Q: What does SCAN give for Ge3Si2C (P3m1) ((10-10) in-plane biaxial strain of -0.5%)?
A: The electronic density of states near the Fermi level (within about 0.2 eV) is 0.066 states/eV per atom.

Q: What does LAK give for NbMo3 (Immm)?
A: The electronic density of states near the Fermi level (within about 0.2 eV) is 0.470 states/eV per atom and the mean Fermi speed is 7.164 10⁵ m/s.

Q: What does PBEsol give for Ir2ZnGe (Fm-3m) (constrained to the Ni2ZnGe lattice)?
A: The electronic density of states near the Fermi level (within about 0.2 eV) is 0.347 states/eV per atom, the mean Fermi speed is 4.167 10⁵ m/s, the isotropically averaged Drude plasma energy is 5.574 eV and the ⟨ρλ⟩ (orientational average) is 14.30 10⁻¹⁶ Ω m².

Q: What does TPSS give for CaAuMgSi2 (I-4m2)?
A: The electronic density of states near the Fermi level (within about 0.2 eV) is 0.212 states/eV per atom.

Q: What does r2SCAN-L give for NbRh3 (Pm-3m) ((110) in-plane biaxial strain of +3%)?
A: The electronic density of states near the Fermi level (within about 0.2 eV) is 0.656 states/eV per atom, the mean Fermi speed is 4.660 10⁵ m/s, the strain energy is 39.33 meV/atom and the direction-averaged in-plane stress σ_ip (positive for tension) is 13.92 GPa.

Q: What does LDA give for NbRu2 (P-6m2)?
A: The electronic density of states near the Fermi level (within about 0.2 eV) is 1.004 states/eV per atom.

Q: What does HSE06 give for MoAl (P6_3/mmc) (constrained to the TaAl lattice)?
A: The electronic density of states near the Fermi level (within about 0.2 eV) is 0.480 states/eV per atom and the mean Fermi speed is 7.837 10⁵ m/s.

Q: What does HSE06 give for RuPt (Pm-3m)?
A: The electronic density of states near the Fermi level (within about 0.2 eV) is 0.823 states/eV per atom and the mean Fermi speed is 6.689 10⁵ m/s.

Q: What does OFR2 give for ordered Sr0.25Ca0.75Ge (Cm) (uniaxial strain ∥ [100]: +1%)?
A: The electronic density of states near the Fermi level (within about 0.2 eV) is 0.386 states/eV per atom.

Task: estimate the PBEsol result for TiP (Fm-3m).
Answer: electronic density of states near the Fermi level (within about 0.2 eV) 0.630 states/eV per atom and mean Fermi speed 5.260 10⁵ m/s

Q: What does HSE06 give for WMo3 (Immm) (on the lattice of TiMo3)?
A: The electronic density of states near the Fermi level (within about 0.2 eV) is 0.417 states/eV per atom and the mean Fermi speed is 8.300 10⁵ m/s.

Q: What does PBEsol give for Pt2AuCu5 (I4/mmm)?
A: The electronic density of states near the Fermi level (within about 0.2 eV) is 0.373 states/eV per atom, the modulus of rigidity (Hill average) is 62.26 GPa, the Young's modulus (Voigt–Reuss–Hill average) is 169.1 GPa, the elastic stiffness c11 is 303.5 GPa, the elastic stiffness c12 is 123.8 GPa and the elastic stiffness c13 is 178.0 GPa.

Task: estimate the WC result for MgNbIrNi (F-43m).
Answer: electronic density of states near the Fermi level (within about 0.2 eV) 0.823 states/eV per atom and mean Fermi speed 3.245 10⁵ m/s

Q: What does optB88-vdW give for Au3GeBi2 (I4/mmm)?
A: The electronic density of states near the Fermi level (within about 0.2 eV) is 0.476 states/eV per atom.

Q: What does HSE06 give for La2NiTe (R-3m)?
A: The electronic density of states near the Fermi level (within about 0.2 eV) is 0.297 states/eV per atom and the mean Fermi speed is 2.472 10⁵ m/s.

Q: What does r2SCAN-L give for CuScSn (P6_3mc) (constrained to the CuTiSn lattice)?
A: The electronic density of states near the Fermi level (within about 0.2 eV) is 0.478 states/eV per atom.

Q: What does PBEsol give for VRh3 (Pm-3m) (uniaxial strain ∥ [001]: -1.2%)?
A: The electronic density of states near the Fermi level (within about 0.2 eV) is 0.584 states/eV per atom, the mean Fermi speed is 4.914 10⁵ m/s, the strain energy is 1.981 meV/atom and the uniaxial tensile stress (negative in compression) is -4.056 GPa.

Q: What does HSE06 give for Ta2ZrMoP4 (Pmm2) (constrained to the Ta2NbMoP4 lattice)?
A: The electronic density of states near the Fermi level (within about 0.2 eV) is 0.162 states/eV per atom.

Q: What does r²SCAN give for IrCu8 (I4/mmm) (uniaxial strain ∥ [110]: -0.75%)?
A: The electronic density of states near the Fermi level (within about 0.2 eV) is 0.427 states/eV per atom, the strain energy is 0.148 meV/atom and the uniaxial tensile stress (negative in compression) is -0.554 GPa.

Task: estimate the PBEsol result for ScAu4Sn (P6/mmm).
Answer: electronic density of states near the Fermi level (within about 0.2 eV) 0.405 states/eV per atom, modulus of rigidity (Hill average) 13.34 GPa, Young's modulus (Voigt–Reuss–Hill average) 38.57 GPa, elastic stiffness c11 164.8 GPa, elastic stiffness c12 150.9 GPa and elastic stiffness c13 84.77 GPa

Q: What does r²SCAN give for Ni2RhAl (P4/mmm)?
A: The electronic density of states near the Fermi level (within about 0.2 eV) is 0.720 states/eV per atom, the mean Fermi speed is 3.597 10⁵ m/s, the electron spin polarization in an energy window around E_F is -26.01 % and the highest spin moment of any atom is 0.540 μB.

Task: estimate the r²SCAN result for Sb3GaP4 (P3m1) (on the lattice of In3GaP4).
Answer: electronic density of states near the Fermi level (within about 0.2 eV) 0.361 states/eV per atom

Q: What does rMS-RPBEl give for BaLaZn2Ga2 (P-3m1)?
A: The electronic density of states near the Fermi level (within about 0.2 eV) is 0.381 states/eV per atom.

Task: estimate the r2SCAN+SOC result for CaZrIr2 (P4/mmm) ((001) in-plane biaxial strain of -4.5%) (remark: doubtful).
Answer: electronic density of states near the Fermi level (within about 0.2 eV) 0.347 states/eV per atom and mean Fermi speed 7.266 10⁵ m/s

Q: What does WC give for BaYPt2 (Amm2)?
A: The electronic density of states near the Fermi level (within about 0.2 eV) is 0.473 states/eV per atom and the mean Fermi speed is 4.834 10⁵ m/s.

Task: estimate the HSE06 result for T′-lanthanum cuprate (I4/mmm) ((110) in-plane biaxial strain of +3%).
Answer: electronic density of states near the Fermi level (within about 0.2 eV) 0.085 states/eV per atom, strain energy 22.55 meV/atom and direction-averaged in-plane stress σ_ip (positive for tension) 8.024 GPa

Q: What does LDA give for Sc2Co3Ga (R-3m) (-1% uniaxial strain along [1-100])?
A: The electronic density of states near the Fermi level (within about 0.2 eV) is 1.153 states/eV per atom, the strain energy is 1.067 meV/atom and the uniaxial tensile stress (negative in compression) is -2.040 GPa.

Task: estimate the PBEsol result for Cs2CuInCl6 (Fm-3m).
Answer: electronic density of states near the Fermi level (within about 0.2 eV) 0.184 states/eV per atom

Q: What does MS-B86bl give for Ta2NbW5 (Pmm2)?
A: The electronic density of states near the Fermi level (within about 0.2 eV) is 0.791 states/eV per atom.

Q: What does WC give for AlSc2Zr (P4/mmm)?
A: The electronic density of states near the Fermi level (within about 0.2 eV) is 0.930 states/eV per atom and the mean Fermi speed is 2.847 10⁵ m/s.

Task: estimate the LDA result for Ta4VCN4 (P3m1).
Answer: electronic density of states near the Fermi level (within about 0.2 eV) 0.353 states/eV per atom

Task: estimate the r²SCAN result for VMoSi3Ge (Cm) ((100) in-plane biaxial strain of +4.5%).
Answer: electronic density of states near the Fermi level (within about 0.2 eV) 0.366 states/eV per atom, strain energy 63.52 meV/atom and direction-averaged in-plane stress σ_ip (positive for tension) 15.42 GPa